Computed values

At the GGA-PBEsol level, Ni3Al2 (Fdd2) shows a computed bandgap of 0.00 eV. At the WC level, LaPtGe3 (Fmm2) shows a computed bandgap of 0.00 eV. According to MVS, monoclinic Mg₂HgSe₃ (Cc) has a computed bandgap of 2.55 eV. At the GGA-PBEsol level, Mg5Sc3 (I4/mmm) shows a computed bandgap of 0.00 eV.